Within r²SCAN-D4//ωB97X-D3(BJ), the gas-phase dissociative ionization e⁻ + SnMe3(tBu) → SnMe2(tBu)⁺ + CH3 + 2 e⁻ (remark: not checked against measurements) is found to have a thermochemical threshold energy at 0 K of 8.90 eV.
the gas-phase dissociative ionization e⁻ + MoCl3 → MoCl2⁺ + Cl + 2 e⁻ was studied in PBE0-D3(BJ)//ωB97X-D3(BJ) (remark: not checked against measurements), where its thermochemical threshold energy at 0 K equals 12.59 eV.
Within B2GP-PLYP-D3(BJ)//ωB97X-D3(BJ), the gas-phase DI channel e⁻ + COF$_{2}$ → 2e⁻ + FCO⁺ + F (remark: not checked against measurements) is found to have a thermochemical threshold energy at 0 K of 14.45 eV.
Within r²SCAN-D4//ωB97X-D3(BJ), electron ionization of gaseous Zr(GeH$_{3}$)Cl$_{3}$ with neutral loss of ZrCl$_{3}$ to leave GeH$_{3}$⁺ and 2 free electrons (remark: not checked against measurements) is found to have a thermochemical threshold energy at 0 K of 10.43 eV.
the capture of a free electron by vapor-phase AlH$_{2}$(PH$_{3}$) with dissociation to AlH$_{2}$⁻ + PH$_{3}$ was studied in ωB97M-V//ωB97X-D3(BJ) (remark: not checked against measurements), where its thermochemical threshold energy at 0 K equals -0.61 eV.
the gas-phase dissociative ionization e⁻ + MgMe(OH) → MgMe⁺ + OH + 2 e⁻ was studied in r²SCAN-D4//ωB97X-D3(BJ) (remark: not checked against measurements), where its thermochemical threshold energy at 0 K equals 11.27 eV.
dissociative ionization of gaseous BClBr into BCl + Br⁺ + 2 e⁻ by electron impact was studied in ωB97M-V//ωB97X-D3(BJ) (remark: not checked against measurements), where its thermochemical threshold energy at 0 K equals 14.23 eV.
Within PBE0-D3(BJ)//ωB97X-D3(BJ), the gas-phase dissociative electron attachment e⁻ + Te(NMe2) → Te⁻ + NMe2 (remark: not checked against measurements) is found to have a thermochemical threshold energy at 0 K of -0.03 eV.
the gas-phase dissociative electron attachment e⁻ + SiH2(OEt) → SiH2 + OEt⁻ was studied in CCSD(T)//ωB97X-D3(BJ) (remark: not checked against measurements), where its thermochemical threshold energy at 0 K equals 2.07 eV.
Within B2GP-PLYP-D3(BJ)//ωB97X-D3(BJ), the gas-phase dissociative electron attachment e⁻ + Sn(NEtMe) → Sn⁻ + NEtMe (remark: not checked against measurements) is found to have a thermochemical threshold energy at 0 K of 1.46 eV.
the gas-phase dissociative electron attachment e⁻ + Ti(NMe2)(OH) → Ti(OH)⁻ + NMe2 was studied in PBE0-D3(BJ)//ωB97X-D3(BJ) (remark: not checked against measurements), where its thermochemical threshold energy at 0 K equals 2.85 eV.
Within PBE0-D3(BJ)//ωB97X-D3(BJ), the gas-phase dissociative ionization e⁻ + SiCl3(NEtMe) → SiCl2(NEtMe)⁺ + Cl + 2 e⁻ (remark: not checked against measurements) is found to have a thermochemical threshold energy at 0 K of 11.27 eV.
dissociative electron capture by gaseous RuI$_{2}$(CO)$_{2}$ to give RuI(CO)$_{2}$⁻ and atomic iodine was studied in ωB97M-V//ωB97X-D3(BJ) (remark: not checked against measurements), where its thermochemical threshold energy at 0 K equals -0.70 eV.
the gas-phase dissociative electron attachment e⁻ + SiH3(OtBu) → SiH3 + OtBu⁻ was studied in CCSD(T)//ωB97X-D3(BJ) (remark: not checked against measurements), where its thermochemical threshold energy at 0 K equals 2.91 eV.
dissociative electron capture by gaseous InCl$_{3}$(OH$_{2}$) to give InCl$_{2}$(OH$_{2}$)⁻ and atomic chlorine was studied in CCSD(T)//ωB97X-D3(BJ) (remark: not checked against measurements), where its thermochemical threshold energy at 0 K equals 0.65 eV.
the reaction PH$_{2}$(CF$_{3}$)(g) + e⁻ → PH(CF$_{3}$)⁺(g, rearranged) + H⁻(g) + e⁻ was studied in ωB97M-V//ωB97X-D3(BJ) (remark: not checked against measurements), where its thermochemical threshold energy at 0 K equals 11.00 eV.
Within r²SCAN-D4//ωB97X-D3(BJ), the gas-phase dissociative ionization e⁻ + GaH2(OSiMe3) → GaH2 + OSiMe3⁺ (rearranged) + 2 e⁻ (remark: not checked against measurements) is found to have a thermochemical threshold energy at 0 K of 10.69 eV.
the gas-phase dissociative ionization e⁻ + Sn(tBu)(NMe2)2 → Sn(tBu)(NMe2)⁺ + NMe2 + 2 e⁻ was studied in PBE0-D3(BJ)//ωB97X-D3(BJ) (remark: not checked against measurements), where its thermochemical threshold energy at 0 K equals 7.99 eV.
the gas-phase ion-pair formation e⁻ + P(vinyl)3 → P(vinyl)2⁺ + C2H3⁻ + e⁻ was studied in CCSD(T)//ωB97X-D3(BJ) (remark: not checked against measurements), where its thermochemical threshold energy at 0 K equals 9.97 eV.
the gas-phase ion-pair formation e⁻ + Ga(tBu)3 → Ga(tBu)2⁻ + tBu⁺ + e⁻ was studied in B2GP-PLYP-D3(BJ)//ωB97X-D3(BJ) (remark: not checked against measurements), where its thermochemical threshold energy at 0 K equals 8.15 eV.
Within CCSD(T)//ωB97X-D3(BJ), the gas-phase dissociative ionization e⁻ + Sn(tBu) → Sn⁺ + tBu + 2 e⁻ (remark: not checked against measurements) is found to have a thermochemical threshold energy at 0 K of 8.97 eV.
dissociative ionization of gaseous CrO$_{2}$(NH$_{2}$)$_{2}$ into CrO(NH$_{2}$)$_{2}$ + O⁺ + 2 e⁻ by electron impact was studied in CCSD(T)//ωB97X-D3(BJ) (remark: not checked against measurements; some of this molecule's thresholds have a large triples correction; a structure keeps a stray imaginary mode), where its thermochemical threshold energy at 0 K equals 18.74 eV.
Within ωB97M-V//ωB97X-D3(BJ), the gas-phase dissociative ionization e⁻ + Rh(iPr-amd)(CO) → Rh(iPr-amd) + CO⁺ + 2 e⁻ (iPr-amd: N,N'-diisopropylacetamidinato) (remark: not checked against measurements; a ground state's spin is unsure; spin-contaminated) is found to have a thermochemical threshold energy at 0 K of 16.35 eV.
Within CCSD(T)//ωB97X-D3(BJ), the gas-phase dissociative electron attachment e⁻ + HfCl(NH2)3 → HfCl(NH2)2 + NH2⁻ (remark: not checked against measurements) is found to have a thermochemical threshold energy at 0 K of 3.87 eV.